Calculated properties

La4S2TeSeH4 (C2/m) by DFT (PBEsol) → bulk modulus K 79 GPa
In₂Mg₆O (P4/mmm) by DFT (PBEsol) → bulk modulus K 53 GPa
Zr₂ScN₃ (P3̄m1) by PET-OMat-S (machine-learned potential) → bulk modulus K 221 GPa
BiTeF (R3̄m) by PET-MAD-S 1.6 (machine-learned potential) → bulk modulus K 55 GPa
CaO by DFT (r2SCAN) → bulk modulus K 117 GPa; vs expt.: bulk modulus 110 GPa (NaCl type)
Al₃Pt₅ (Cmmm) by DFT (PBEsol) → bulk modulus K 226 GPa
InNi₂La (R3̄m) by SevenNet-l3i5 (machine-learned potential) → bulk modulus K 82 GPa
TaV₄ (R3̄m) by DFT (PBEsol) → bulk modulus K 197 GPa
SnHf₃Zn₄O₁₂ (P1̄) by DFT (PBEsol) → bulk modulus K 187 GPa
ordered Sn₁.₅Ge₁.₅N₄ (R3̄m) by DFT (PBEsol) → bulk modulus K 199 GPa
Cu₂MgSrSi₂ (P3̄m1) by hybrid DFT (HSE06) → bulk modulus K 71 GPa
Cd₆Se₃Te₂S (P31m) by DFT (PBEsol) → bulk modulus K 49 GPa
AgSbSn (Pmc21) by PET-OMat-S (machine-learned potential) → bulk modulus K 55 GPa
TiFeCuIn (F-43m) by PET-OMat-S (machine-learned potential) (remark: not the ground state) → bulk modulus K 116 GPa
AlCo₃Hf₂ (R3̄m) by DFT (PBEsol) → bulk modulus K 188 GPa
Ga₅InP₄As₂ (P3m1) by PET-OMat-S (machine-learned potential) → bulk modulus K 65 GPa
In₄P₂BiSb (P4̄m2) by PET-OMAD-S (machine-learned potential) → bulk modulus K 48 GPa
Sn₃Si₄Ge₂C₃ (Cm) by DFT (PBEsol) → bulk modulus K 99 GPa
ordered Mg₀.₈Zn₀.₂O (R3̄m) by PET-MAD-S 1.6 (machine-learned potential) → bulk modulus K 163 GPa
TaRhCu4 (F-43m) by PET-OMat-S (machine-learned potential) → bulk modulus K 184 GPa
Ba₂Sb₂O₅ (P2₁/c) by DFT (PBEsol) → bulk modulus K 60 GPa
Zn7SeS5Te (Cm) by DFT (PBEsol) → bulk modulus K 71 GPa
HgAg₂GeS₄ (I4̄2m) by PET-OMat-S (machine-learned potential) → bulk modulus K 52 GPa
ordered Ta₀.₅Nb₀.₅Ni₂Al₃ (I4/mmm) by DFT (PBEsol) → bulk modulus K 169 GPa
ordered In₀.₅Ga₀.₅Se (Pmn2₁) by DFT (PBEsol) → bulk modulus K 33 GPa
ScAsO₄ (I4₁/a) by MACE-MPA-0 (machine-learned potential) → bulk modulus K 154 GPa
TaScMg (P3m1) by hybrid DFT (HSE06) → bulk modulus K 86 GPa
VY₂PO₈ (I4̄m2) by PET-OMAD-S (machine-learned potential) → bulk modulus K 134 GPa
L12 TiNi3 (Pm-3m) by DFT (PBEsol) → bulk modulus K 216 GPa
Ga₂Ti₆C (P6̄2m) by MACE-MPA-0 (machine-learned potential) → bulk modulus K 123 GPa
AgCo₂Sc (P4/mmm) by DFT (PBEsol) → bulk modulus K 149 GPa
Zn₇S₄Te₃ (R3m) by Stillinger-Weber (force field) → bulk modulus K 103 GPa